First-principles data

DFT-r2SCAN run on Zr2AlC MAX phase in P63/mmc, neutral Al vacancy, Al-rich finished: formation energy = 2.41 eV
DFT-r2SCAN run on Li2CaO2 in P-3m1, neutral V_O, under oxygen-rich conditions finished: formation energy = 7.27 eV
DFT-r2SCAN run on Th3Pd2Si4 in C2/m, neutral V_Th, under thorium-rich conditions finished: formation energy = 4.53 eV
DFT-r2SCAN run on MgAuZn2 in I4/mmm, neutral V_Zn, under zinc-rich conditions finished: formation energy = -0.12 eV